With r2SCAN + SOC, we obtain for PbMnO(BO3) (Pnma) a m_L(Mn) with spins along the a direction of -0.018 μB and a μ_orb of Mn (spins ∥ b) of -0.012 μB. Calculations on Sc₃Hf₃MnSb₂ (P6̄2m) with r2SCAN + SOC yield an orbital moment of Sc for c-axis magnetisation of 0.005 μB, an orbital moment of Mn for c-axis magnetisation of -0.036 μB, a m_L(Sc) with spins along the a direction of 0.014 μB and a m_L(Mn) with spins along the a direction of -0.034 μB. Calculations on Hf₂VFeAl₂ (Amm2) with r2SCAN + SOC yield a μ_orb of V (spins ∥ b) of -0.067 μB. Calculations on Y₃MnAlS₇ (P6₃) with r2SCAN + SOC yield an orbital moment of Mn for c-axis magnetisation of 0.006 μB and a m_L(Mn) with spins along the a direction of 0.006 μB. With r2SCAN + SOC, we obtain for Cr2Ni5Rh2 (C2/m) a Cr orbital moment for magnetization along [1 1̄ 1] of 0.016 μB, a Rh orbital moment for magnetization along [1 1̄ 1] of -0.004 μB, a local orbital moment on Cr with [0.10 1 0.26] as the spin quantisation axis of 0.007 μB and a local orbital moment on Rh with [0.10 1 0.26] as the spin quantisation axis of -0.001 μB. Calculations on 6H-Ba₃CaRu₂O₉ with r2SCAN + SOC yield an orbital moment of Ru for c-axis magnetisation of -0.013 μB and a m_L(Ru) with spins along the a direction of -0.012 μB. Calculations on RbCrSnO₄ (Pm) with r2SCAN + SOC yield a local orbital moment on Cr with [0.32 0 1] as the spin quantisation axis of -0.026 μB. With r2SCAN + SOC, we obtain for FePt₅As (P4/mmm) a μ_orb of Fe (spins ∥ b) of 0.044 μB and an orbital moment of Fe for c-axis magnetisation of 0.031 μB. Calculations on Sc₆FeGa₂ (P6̄2m) with r2SCAN + SOC yield an orbital moment of Fe for c-axis magnetisation of 0.043 μB and a m_L(Fe) with spins along the a direction of 0.043 μB. With r2SCAN + SOC, we obtain for SrVO(PO4) (C2/c) a local orbital moment on V with [−0.37 0 1] as the spin quantisation axis of -0.033 μB and a local orbital moment on V with [1 0 0.62] as the spin quantisation axis of -0.025 μB. With r2SCAN + SOC, we obtain for CuMnNbS4 (Imma) an orbital moment of Mn for c-axis magnetisation of 0.001 μB and a m_L(Mn) with spins along the a direction of 0.003 μB. With r2SCAN + SOC, we obtain for CrCo₂Rh (I4̄m2) an orbital moment of Rh for c-axis magnetisation of 0.047 μB and a m_L(Rh) with spins along the a direction of 0.048 μB. Calculations on Ni₂Pd (Pnma) with r2SCAN + SOC yield an orbital moment of Pd for c-axis magnetisation of 0.024 μB and a μ_orb of Pd (spins ∥ b) of 0.026 μB. With r2SCAN + SOC, we obtain for FePt₁₂In₃ (P4/mmm) an orbital moment of Fe for c-axis magnetisation of 0.066 μB and a m_L(Fe) with spins along the a direction of 0.062 μB. With r2SCAN + SOC, we obtain for Fe₂CoInN (P4/mmm) a m_L(In) with spins along the a direction of -0.005 μB. Calculations on MnNiAu (Cmcm) with r2SCAN + SOC yield a m_L(Mn) with spins along the a direction of 0.010 μB and a μ_orb of Mn (spins ∥ b) of 0.002 μB. With r2SCAN + SOC, we obtain for V₄Mn₅Si (P4/mmm) an orbital moment of Si for c-axis magnetisation of -0.003 μB and a m_L(Si) with spins along the a direction of -0.001 μB. Calculations on Ir₂FeGa (P4/mmm) with r2SCAN + SOC yield an orbital moment of Ir for c-axis magnetisation of 0.058 μB, an orbital moment of Fe for c-axis magnetisation of 0.061 μB, a m_L(Ir) with spins along the a direction of 0.060 μB and a m_L(Fe) with spins along the a direction of 0.081 μB. Calculations on CrRhBr₆ (C2) with r2SCAN + SOC yield a local orbital moment on Cr with [0.30 0 1] as the spin quantisation axis of 0.015 μB and a local orbital moment on Rh with [0.30 0 1] as the spin quantisation axis of 0.003 μB. With r2SCAN + SOC, we obtain for Ti5TaFe6 (Cmmm) an orbital moment of Ta for c-axis magnetisation of -0.011 μB and a μ_orb of Ta (spins ∥ b) of -0.010 μB. Calculations on MnZr₂TaO₈ (C2/m) with r2SCAN + SOC yield a μ_orb of Mn (spins ∥ b) of -0.011 μB. With r2SCAN + SOC, we obtain for MnNi₁₅Zn₄ (P4/mmm) an orbital moment of Mn for c-axis magnetisation of 0.014 μB and a m_L(Mn) with spins along the a direction of 0.013 μB. With r2SCAN + SOC, we obtain for CrAu₃ (I4/mmm) an orbital moment of Cr for c-axis magnetisation of -0.027 μB and a m_L(Cr) with spins along the a direction of -0.029 μB. With r2SCAN + SOC, we obtain for YSc₃Fe₈ (R3m) an orbital moment of Y for c-axis magnetisation of -0.007 μB and a m_L(Y) with spins along the a direction of -0.007 μB. Calculations on Fe₂Pd₆Ga (C2/m) with r2SCAN + SOC yield a μ_orb of Fe (spins ∥ b) of 0.052 μB and a local orbital moment on Fe with [−0.53 0 1] as the spin quantisation axis of 0.055 μB. With r2SCAN + SOC, we obtain for ThFe₅ (P6/mmm) a m_L(Th) with spins along the a direction of -0.073 μB. Calculations on Li₂SrRu₂O₇ (I4/mmm) with r2SCAN + SOC yield an orbital moment of Ru for c-axis magnetisation of -0.022 μB and a Ru orbital moment for magnetization along [110] of -0.019 μB. Calculations on MnNiPtZn (I4̄m2) with r2SCAN + SOC yield an orbital moment of Mn for c-axis magnetisation of 0.028 μB and a m_L(Mn) with spins along the a direction of 0.027 μB. With r2SCAN + SOC, we obtain for HfCoCuGa (F4̄3m) a Hf orbital moment for magnetization along [1 1̄ 1] of 0.003 μB and a Hf orbital moment for magnetization along [110] of 0.003 μB. Calculations on La₂CoNiC (P4/mmm) with r2SCAN + SOC yield an orbital moment of Ni for c-axis magnetisation of 0.026 μB. Calculations on MnTiGeO₆ (P4₂nm) with r2SCAN + SOC yield an orbital moment of Mn for c-axis magnetisation of -0.014 μB and a m_L(Mn) with spins along the a direction of -0.015 μB. Calculations on Li₂TiV₂S₆ (C2/m) with r2SCAN + SOC yield a local orbital moment on Ti with [−0.47 0 1] as the spin quantisation axis of -0.002 μB and a local orbital moment on V with [−0.47 0 1] as the spin quantisation axis of -0.026 μB.